First-principles data

Calculations on Na$_2$O$_9$Ti$_4$ (P$\bar{1}$) with r²SCAN+rVV10 yield a K$_0$ of 99 GPa.

With DFT-r2SCAN, we obtain for C$_2$TaV$_2$Zn (P6$_3$/mmc) a K$_0$ of 184 GPa.

With DFT-r2SCAN, we obtain for AlAu$_2$Ti (Fm$\bar{3}$m) a K$_0$ of 157 GPa.

Calculations on CGa$_2$V$_2$ (P6$_3$/mmc) with DFT-r2SCAN yield a K$_0$ of 155 GPa.

Calculations on BaHgSe$_2$ (Pnma) with DFT-r2SCAN yield a K$_0$ of 27 GPa.

Calculations on Sc5BiSb4 (I4/m) with r²SCAN+rVV10 yield a K$_0$ of 71 GPa.

With DFT-r2SCAN, we obtain for Ba3Cu2O6 (I4/mmm) a K$_0$ of 100 GPa.

Calculations on MnPt3Se7 (P-3) with r²SCAN+rVV10 yield a K$_0$ of 54 GPa.

With DFT-r2SCAN, we obtain for As$_3$CsMg$_4$ (P4/mmm) a K$_0$ of 30 GPa.

Calculations on Al$_3$BO$_6$ (Pm) with DFT-r2SCAN yield a K$_0$ of 148 GPa.

Calculations on B$_6$Sc$_3$Si (Pmma) with DFT-PBEsol yield a K$_0$ of 179 GPa.

Calculations on FeHf (Fd$\bar{3}$m) with DFT-r2SCAN yield a K$_0$ of 133 GPa.